{"compound": "cubic gallium arsenide", "system": "Be_Ga–V_As pair, +2 charge state, C_3v configuration", "method": "PBEsol at r²SCAN's lattice", "average distance between the defect Be and its 3 neighbouring As atoms in a supercell of 64 lattice sites sampled at a single k-point [Å]": 2.209}